interstitial H near the interface of Al2SiO5 on GaN(0001), 2.4 Å into the GaN from interface 2, the N face, (000-1), of GaN against Al2SiO5, bonded to 1 Ga + 1 N at charge +1, bonded to 2 Ga at charge -1, Fermi level at the VBM of GaN, against H2 molecules by hybrid DFT (HSE06) (remark: one site in one model; not checked against measurements) -> defect formation energy in charge state +1 -1.68 eV, defect formation energy in charge state 0 2.94 eV, defect formation energy in charge state -1 4.82 eV
bulk AlAs (F-43m) in which 3.12% of the arsenic sites are occupied by tellurium (impurity density 6.8×10²⁰ cm⁻³), periodically repeated neutral dopants, lattice constants fixed at the undoped r2SCAN values, no SOC by DFT (r2SCAN) (remark: not checked against measurements) -> host-core-aligned shift of the valence band maximum (VBM) with doping -0.049 eV, VBM spectral weight 100 %, Te contribution to the valence band maximum 2.8 %, CBM shift upon doping, with host-core alignment -0.050 eV, conduction-band-edge spectral weight after doping 99 %, Te contribution to the conduction band minimum 2.7 %
hydroxylated monoclinic ZrO2(-111) slab with 2.3 terminal OH, 2.3 bridging OH and 2.3 H2O per nm² of surface, etch step *Zr + *OH + HF(g) + H2O(g) → *Zr-F + H2O(g) + H2O(g) (HF turning OH into H2O, with H2O as the proton's relay), cell area 1.33 nm² by HSE06-D3(BJ)//r²SCAN+rVV10 (remark: not checked against measurements; a better way to the gas may need less; no saddle was found; the barrier from the intact adsorbed state is unknown) -> effective barrier (largest energy rise from an earlier to a later state along the pathway, including desorption) 1.80 eV
MFM capacitor at 0 V (ferroelectric: tetragonal P4mm KNbO3 (001), both electrodes: Au (001)), film of 16 cation planes, NbO2 (bottom) and KO (top) terminations, fcc Au electrodes coherently strained to the film, sharp interfaces, monodomain, spontaneously switched from P down to P up by r²SCAN+rVV10 (remark: not checked against measurements; sensitive to the k-mesh; a band edge is near the Fermi level in r2SCAN+rVV10, so carriers may spill into the film) -> D at the film center 47.3 μC/cm²
α-cristobalite SiO2(101) surface with 4.9 single silanol groups/nm², reaction O-AlCl2* + N2H4 → O-AlCl(NHNH2)* + HCl (co-reactant's ligand exchange; following O-H* + AlCl3 → O-AlCl2* + HCl; the grafted Al is bonded to one O and one OH of the surface), cell area 1.63 nm² by HSE06-D3(BJ)//r²SCAN+rVV10 with a CCSD(T) cluster correction (remark: not checked against measurements; includes a rearrangement of the surface) -> adsorption energy E_ads of the reactant (negative = exothermic) -1.21 eV
hafnon (HfSiO4), phosphorus–titanium defect pair (PSi–TiHf), charge -1, spin 1, about Cs symmetry, nucleus: P with 4 O at 1.51 to 1.56 Å, part of the defect, 3.17 Å from the atom with the most spin by hybrid DFT (HSE06) -> site spin magnetisation (Voronoi-cell integration) 0.003 electrons, integrated p spin density inside the atomic PAW sphere 0.002 electrons
aqueous-phase Si–Br cleavage through HF attack on a Si(SiH3)3–Br cluster representing silicon after halogen etching, associative pathway, 4 additional explicit waters, etchant concentration 1 mol/L by r²SCAN-D4/SMD//B3LYP-D4 (remark: this method missed its lab check; rough, as its top isn't a saddle) -> ΔG‡(25 °C, largest rise from reactants or any earlier minimum) 33.2 kJ mol⁻¹, log10 of the Eyring rate constant per bond (s⁻¹) at 25 °C and 1 M etchant 7.0
B(OH)2-OSi(OH)3 + OH⁻ reaction in water (B–O cleavage, borosilicate glass cluster model), no additional explicit waters, 1 M etchant, associative pathway by PBE0-D3(BJ)/SMD//B3LYP-D4 (remark: this method missed its lab check; the change with temperature is unreliable; with so few waters the barrier may be far off) -> log10 of the Eyring rate constant per bond (s⁻¹) at 80 °C and 1 M etchant 4.4